Calculated properties

When a polar o-phase (Pca21) ZrO2 (111) film with 6 layers of metal ions and vacuum on both sides (polar axis c, 1 OH⁻ on the positive face and 1 H⁺ on the negative face, with 2 Gd for Zr and 1 O vacancy per 46 Å² cell, dopants in the middle layers) is calculated with one-shot HSE06 on r2SCAN+rVV10 orbitals and geometries (remark: not checked against measurements; the doped film is only metastable), the doping reaction energy (reactant: bixbyite Gd2O3, by-product: monoclinic ZrO2) is 0.157 eV per Gd.